First-principles data

Within r²SCAN, Sc2RuZnC (P4/mmm, #123) is found to have an interband contribution to ε2 at 3 eV of 12 and an interband contribution to ε2 at 5 eV of 8.4. LaRhTe (P6_3/mmc, #194) was studied in r²SCAN, where its interband contribution to ε2 at 3 eV equals 12 and its interband contribution to ε2 at 5 eV equals 8.5. Within r²SCAN, LiTa2Ru3 (P4/mmm, #123) is found to have an interband contribution to ε2 at 3 eV of 24 and an interband contribution to ε2 at 5 eV of 14. Within r²SCAN, CaLaRh4 (F-43m, #216) is found to have an interband contribution to ε2 at 3 eV of 15 and an interband contribution to ε2 at 5 eV of 8.0. Sc2HfSe4 (C2/m) was studied in r²SCAN, where its interband contribution to ε2 at 3 eV equals 5.4 and its interband contribution to ε2 at 5 eV equals 7.4. Zr2Zn (I4/mcm, #140) was studied in r²SCAN, where its interband contribution to ε2 at 0.5 eV equals 96, its interband contribution to ε2 at 0.75 eV equals 53, its interband contribution to ε2 at 1 eV equals 54, its interband contribution to ε2 at 1.25 eV equals 46, its interband contribution to ε2 at 1.5 eV equals 33 and its interband contribution to ε2 at 2 eV equals 22. LaPdPt2Si2 (P-3m1, #164) was studied in r²SCAN, where its interband contribution to ε2 at 0.5 eV equals 32, its interband contribution to ε2 at 0.75 eV equals 43, its interband contribution to ε2 at 1 eV equals 27, its interband contribution to ε2 at 1.25 eV equals 18, its interband contribution to ε2 at 1.5 eV equals 16 and its interband contribution to ε2 at 2 eV equals 11. Mn2RhIr (I4/mmm, #139) was studied in r²SCAN, where its interband contribution to ε2 at 0.5 eV equals 34, its interband contribution to ε2 at 0.75 eV equals 43, its interband contribution to ε2 at 1 eV equals 30, its interband contribution to ε2 at 1.25 eV equals 30, its interband contribution to ε2 at 1.5 eV equals 35 and its interband contribution to ε2 at 2 eV equals 42. Within r²SCAN, La2RhIrB2N2 (P-4m2) is found to have an interband contribution to ε2 at 3 eV of 13 and an interband contribution to ε2 at 5 eV of 7.2. Within r²SCAN, C14 HfAl2 (P6_3/mmc, #194) is found to have an interband contribution to ε2 at 0.5 eV of 64, an interband contribution to ε2 at 0.75 eV of 44, an interband contribution to ε2 at 1 eV of 41, an interband contribution to ε2 at 1.25 eV of 43, an interband contribution to ε2 at 1.5 eV of 31 and an interband contribution to ε2 at 2 eV of 26. Within r²SCAN, LaAl7 (Fm-3m, #225) is found to have an interband contribution to ε2 at 3 eV of 14 and an interband contribution to ε2 at 5 eV of 4.0. SrMgPd2Ga (I-4m2, #119) was studied in r²SCAN, where its interband contribution to ε2 at 0.5 eV equals 48, its interband contribution to ε2 at 0.75 eV equals 41, its interband contribution to ε2 at 1 eV equals 33, its interband contribution to ε2 at 1.25 eV equals 31, its interband contribution to ε2 at 1.5 eV equals 22 and its interband contribution to ε2 at 2 eV equals 8.6. Within r²SCAN, Sr2Ag4In5 (Immm, #71) is found to have an interband contribution to ε2 at 3 eV of 8.2 and an interband contribution to ε2 at 5 eV of 3.5. Within r²SCAN, Zr4BS3 (Cmmm, #65) is found to have an interband contribution to ε2 at 3 eV of 8.6 and an interband contribution to ε2 at 5 eV of 9.1. Within r²SCAN, W2IrB2 (Immm) is found to have an interband contribution to ε2 at 3 eV of 19 and an interband contribution to ε2 at 5 eV of 13. Within r²SCAN, Ni5InGa2 (I4/mmm, #139) is found to have an interband contribution to ε2 at 0.5 eV of 55, an interband contribution to ε2 at 0.75 eV of 45, an interband contribution to ε2 at 1 eV of 33, an interband contribution to ε2 at 1.25 eV of 26, an interband contribution to ε2 at 1.5 eV of 20 and an interband contribution to ε2 at 2 eV of 13. Within r²SCAN, Er3Ni6Al2 (Im-3m, #229) is found to have an interband contribution to ε2 at 3 eV of 9.6 and an interband contribution to ε2 at 5 eV of 6.3. Zr3Ga (Pm-3m, #221) was studied in r²SCAN, where its interband contribution to ε2 at 0.5 eV equals 73, its interband contribution to ε2 at 0.75 eV equals 64, its interband contribution to ε2 at 1 eV equals 53, its interband contribution to ε2 at 1.25 eV equals 38, its interband contribution to ε2 at 1.5 eV equals 33 and its interband contribution to ε2 at 2 eV equals 20. Within r²SCAN, PdCu2Ag (Fm-3m, #225) is found to have an interband contribution to ε2 at 0.5 eV of 81, an interband contribution to ε2 at 0.75 eV of 27, an interband contribution to ε2 at 1 eV of 14, an interband contribution to ε2 at 1.25 eV of 14, an interband contribution to ε2 at 1.5 eV of 13 and an interband contribution to ε2 at 2 eV of 13. MnAgZn6 (P4/mmm, #123) was studied in r²SCAN, where its interband contribution to ε2 at 0.5 eV equals 50, its interband contribution to ε2 at 0.75 eV equals 33, its interband contribution to ε2 at 1 eV equals 24, its interband contribution to ε2 at 1.25 eV equals 29, its interband contribution to ε2 at 1.5 eV equals 34 and its interband contribution to ε2 at 2 eV equals 22. NaCu3Ru4O12 (Im-3, #204) was studied in r2SCAN+U, where its interband contribution to ε2 at 0.5 eV equals 26, its interband contribution to ε2 at 0.75 eV equals 7.3, its interband contribution to ε2 at 1 eV equals 2.0, its interband contribution to ε2 at 1.25 eV equals 1.2, its interband contribution to ε2 at 1.5 eV equals 1.6 and its interband contribution to ε2 at 2 eV equals 6.7. Within r²SCAN, AgAuIn (I4mm, #107) is found to have an interband contribution to ε2 at 3 eV of 9.4 and an interband contribution to ε2 at 5 eV of 3.4. Pd6AgBi2 (C2/m, #12) was studied in r²SCAN, where its interband contribution to ε2 at 3 eV equals 12 and its interband contribution to ε2 at 5 eV equals 6.7. ordered BaIn0.5Ga0.5 (Amm2, #38) was studied in r²SCAN, where its interband contribution to ε2 at 0.5 eV equals 37, its interband contribution to ε2 at 0.75 eV equals 34, its interband contribution to ε2 at 1 eV equals 19, its interband contribution to ε2 at 1.25 eV equals 17, its interband contribution to ε2 at 1.5 eV equals 21 and its interband contribution to ε2 at 2 eV equals 13.